{"compound": "ZnHg2MgTe2S2", "space_group": "#42", "method": "r2SCAN meta-GGA", "directional harmonic mean hole mass ⟨1/mh*⟩⁻¹ [m₀]": 0.180, "maximum phonon frequency at Γ (simulation cell) [cm⁻¹]": 304.3, "mixing enthalpy with respect to I-42m MgHg2ZnS4 and I-42m MgHg2ZnTe4 [meV atom⁻¹]": 43.78}